[r²SCAN] monoclinic Gd4Ga2O9 [P21/c, no. 14]: electron effective mass me* along the b direction = 0.47 m₀, electron effective mass m* along a direction tilted 9° from the reciprocal axis a* = 0.50 m₀, effective mass mn* for electrons 9° away from the c axis = 0.52 m₀
[r²SCAN] La2CrO2Se2 [P-1]: electron m* at 20° relative to [1−10] = 1.1 m₀, electron m* at 23° relative to [10−1] = 1.7 m₀, electron m* at 5° relative to [111] = 2.2 m₀
[r²SCAN] orthorhombic Na2ReH9 [Pnma, no. 62]: electron effective mass me* along the b direction = 1.1 m₀, a-axis electron effective mass = 1.1 m₀, electron effective mass along c = 3.0 m₀
[r²SCAN] rhombohedral TlPtF6 [R-3, no. 148]: in-plane (ab) electron effective mass = 9.8 m₀, electron effective mass along c = 15 m₀